formula, system, method, remark, result
"HfO2 (amorphous, 6.7 surface F per nm²)", "reaction MoCl5 → MoCl4* + Cl* at a full inhibitor layer of butanethiol (bound by BuSH + F* → C4H9S* + HF; 4.2 per nm²), less one molecule per cell,, 1.19 nm² supercell, gas pressure 10 Pa", transition-state theory on HSE06-D3(BJ)//r2SCAN+rVV10, "not checked against measurements; in the adsorbed product the ligand only bridges to the surface; one patch of a glass that a learned potential made; the product can fall back, so it assumes a further step that takes 1 s; the slab has a lower form; with estimated vibrations", "base-10 logarithm of the per-site net rate in s⁻¹ at 250 °C, assuming no competing reactions -9.6; base-10 logarithm of the per-site net rate in s⁻¹ at 400 °C, assuming no competing reactions -10.4; base-10 logarithm of the per-site net rate in s⁻¹ at 550 °C, assuming no competing reactions -10.9"
clean (100) surface of TiN, "reaction [C2H5S]* + Ru(EtCp)2 → EtCp* + [C2H5S]Ru(EtCp) (Ru(EtCp)2 = bis(ethylcyclopentadienyl)ruthenium) at a full inhibitor layer of ethanethiol (bound by EtSH → C2H5S* + ½ H2; 5.0 per nm²), 1.78 nm² supercell, gas pressure 10 Pa", transition-state theory on optB88-vdW//r2SCAN+rVV10, not checked against measurements; a higher saddle may lie on the way; no saddle was found; other bonds change too; the products lie above the transition state; with estimated vibrations, "base-10 logarithm of the per-site net rate in s⁻¹ at 150 °C, assuming no competing reactions -38.3; base-10 logarithm of the per-site net rate in s⁻¹ at 250 °C, assuming no competing reactions -30.3; base-10 logarithm of the per-site net rate in s⁻¹ at 350 °C, assuming no competing reactions -24.9"
amorphous SiO2 with 4.1 OH per 100 Å² of surface, "reaction O-[C6H15Si]* + Ru(EtCp)2 → O-Ru(EtCp)* + [C6H15Si]EtCp (Ru(EtCp)2 = bis(ethylcyclopentadienyl)ruthenium) at a full inhibitor layer of (tert-butyl)(dimethylamino)dimethylsilane (bound by SiMe2(tBu)(NMe2) + H* → SiC6H15* + C2H7N; 2.1 per nm²), 1.45 nm² supercell, gas pressure 10 Pa", transition-state theory on HSE06-D3(BJ)//r2SCAN+rVV10, "not checked against measurements; from a constrained structure, not a true saddle; one patch of a glass that a learned potential made; the final products' energy is unknown; the slab has a lower form; with estimated vibrations", "base-10 logarithm of the per-site net rate in s⁻¹ at 150 °C, assuming no competing reactions -71.0; base-10 logarithm of the per-site net rate in s⁻¹ at 250 °C, assuming no competing reactions -58.1; base-10 logarithm of the per-site net rate in s⁻¹ at 350 °C, assuming no competing reactions -49.2"
clean tungsten (110) surface, "reaction Hf(OiPr)4 → C12H27HfO4* + H* (by C-H scission; Hf(OiPr)4 = tetraisopropoxohafnium) at a full inhibitor layer of butanethiol (bound by BuSH → C4H9S* + ½ H2; 6.1 per nm²), less one molecule per cell,, 1.48 nm² supercell, gas pressure 10 Pa", transition-state theory on rev-vdW-DF2//r2SCAN+rVV10, not checked against measurements; assumes that the H is carried off; the reference layer relaxed to a lower form; with estimated vibrations, "base-10 logarithm of the per-site net rate in s⁻¹ at 150 °C, assuming no competing reactions -16.7; base-10 logarithm of the per-site net rate in s⁻¹ at 250 °C, assuming no competing reactions -14.7; base-10 logarithm of the per-site net rate in s⁻¹ at 350 °C, assuming no competing reactions -13.4"
clean ruthenium (0001) surface, "reaction [C8H17S]* + Hf(NMe2)4 → NMe2* + [C8H17S]Hf(NMe2)3 (Hf(NMe2)4 = tetrakis(dimethylamido)hafnium) at a full inhibitor layer of 1-octanethiol (bound by OctSH → C8H17S* + ½ H2; 5.7 per nm²), less one molecule per cell,, 1.57 nm² supercell, gas pressure 10 Pa", transition-state theory on rev-vdW-DF2//r2SCAN+rVV10, "not checked against measurements; from a constrained structure, not a true saddle; the final products' energy is unknown; the reference layer relaxed to a lower form; with estimated vibrations", "base-10 logarithm of the per-site net rate in s⁻¹ at 150 °C, assuming no competing reactions -59.0; base-10 logarithm of the per-site net rate in s⁻¹ at 250 °C, assuming no competing reactions -49.0; base-10 logarithm of the per-site net rate in s⁻¹ at 350 °C, assuming no competing reactions -42.2"
clean copper (111) surface, "reaction [C4H7O2]* + Ru(tmm)(CO)3 → [C4H7O2]Ru(tmm)(CO)2* + CO (Ru(tmm)(CO)3 = tricarbonyl(trimethylenemethane)ruthenium) at a full inhibitor layer of butanoic acid (bound by nPrCOOH → C4H7O2* + ½ H2; 6.1 per nm²), 1.48 nm² supercell, gas pressure 10 Pa", transition-state theory on optB88-vdW//r2SCAN+rVV10, "not checked against measurements; from a constrained structure, not a true saddle; the final products' energy is unknown; with estimated vibrations", "base-10 logarithm of the per-site net rate in s⁻¹ at 150 °C, assuming no competing reactions -45.6; base-10 logarithm of the per-site net rate in s⁻¹ at 250 °C, assuming no competing reactions -37.1; base-10 logarithm of the per-site net rate in s⁻¹ at 350 °C, assuming no competing reactions -31.3"